Calculated properties

A neutral K vacancy in K2SbNbO6 in Pmm2 (40-atom cell) was studied in WC (remark: doubtful), where its total spin magnetic moment of the cell equals 0.335 Bohr magnetons and its maximum site-projected spin moment equals 0.038 Bohr magnetons. A neutral Si vacancy (4-fold site) in GeSi$_2$N$_4$ in Imma, #74 (56-atom cell) was studied in r2SCAN+D3(BJ), where its total spin magnetic moment of the cell equals 3.952 Bohr magnetons and its maximum site-projected spin moment equals 0.504 Bohr magnetons. A P-for-O substitution (next to 3 Ni) in Ni$_3$Zn$_2$O$_8$ in P6$_3$mc, #186 (1 in 16) was studied in r2SCAN (remark: doubtful: the moment doesn't fit the electron count, so bands are partly filled on this k-mesh), where its total spin magnetic moment of the cell equals 6.463 Bohr magnetons and its maximum site-projected spin moment equals 0.863 Bohr magnetons. Within optB88-vdW, a Ge-for-Al substitution (site 2 of 5) in YAl$_5$N$_6$ in P3m1, #156 (1 in 15) is found to have a total spin magnetic moment of the cell of 0.920 Bohr magnetons and a maximum site-projected spin moment of 0.191 Bohr magnetons. A neutral Li interstitial in AlF3 in Pm-3m (32-atom cell) was studied in PBEsol (remark: doubtful), where its total spin magnetic moment of the cell equals 0.398 Bohr magnetons and its maximum site-projected spin moment equals 0.008 Bohr magnetons. Within revPBE, a Co-for-Ga substitution (site 2 of 2) in defect chalcopyrite ZnGa$_2$S$_4$ in I$\bar{4}$, #82 (1 in 10) is found to have a total spin magnetic moment of the cell of 3.999 Bohr magnetons and a maximum site-projected spin moment of 2.444 Bohr magnetons. A neutral Al vacancy (6-fold site) in YScAlN$_3$ in Pm, #6 (24-atom cell) was studied in SCAN, where its total spin magnetic moment of the cell equals 3 Bohr magnetons and its maximum site-projected spin moment equals 0.440 Bohr magnetons. Within HSE03, Mn substituting for Ti in TiTaO4 in I41md (16.7% Mn) is found to have a total spin magnetic moment of the cell of 8.999 Bohr magnetons and a maximum site-projected spin moment of 4.138 Bohr magnetons. Within PBE, a neutral N vacancy in willemite-II Si$_3$N$_4$ in I$\bar{4}$3d, #220 (28-atom cell) is found to have a total spin magnetic moment of the cell of 1 Bohr magnetons and a maximum site-projected spin moment of 0.100 Bohr magnetons. Within rev-vdW-DF2, a neutral Cr vacancy in CrOBr in Pmmn, #59 (24-atom cell) is found to have a total spin magnetic moment of the cell of 18 Bohr magnetons and a maximum site-projected spin moment of 2.608 Bohr magnetons. Within PBEsol, a neutral H vacancy (2-fold site) in MgH$_2$ in Imma, #74 (72-atom cell) is found to have a total spin magnetic moment of the cell of 1 Bohr magnetons and a maximum site-projected spin moment of 0.020 Bohr magnetons. A N-for-O substitution (next to 1 Mg and 3 Zn) in ordered Mg$_{0.25}$Zn$_{0.75}$O in Amm2, #38 (1 in 16) was studied in PBE+D4, where its total spin magnetic moment of the cell equals 1 Bohr magnetons and its maximum site-projected spin moment equals 0.508 Bohr magnetons.